| Crystal | System | Functional | Remark | E$_B$(C 1s) (adsorbate-free surface E$_{vac}$ = 0, calibrated to one experimental line) [eV] |
|---|---|---|---|---|
| hydroxylated monoclinic HfO$_2$ ($\bar{1}$11) facet with 2.3 terminal OH and 2.3 μ-OH groups per nm² | C atom (bonded to H, 2 C and Hf; one of 10 alike) of intact adsorbed HfCp2Me2, coverage 0.76 per nm² | PBEsol ΔSCF on r2SCAN+rVV10 geometries | its lab check passed, but had no case like this | 290.07 |
| hydroxylated α-cristobalite SiO$_2$(101) (single silanols, 4.9 OH/nm²) | C atom (in C5H7NiO2; bonded to 3 H and C; one of 2 alike) of the adsorbed product of the step O-H* + Ni(acac)2 → O-Ni(acac)* + Hacac, coverage 0.61 per nm² | HSE06 ΔSCF on r2SCAN+rVV10 geometries | its lab check passed, but had no case like this; the product may have lower forms | 290.83 |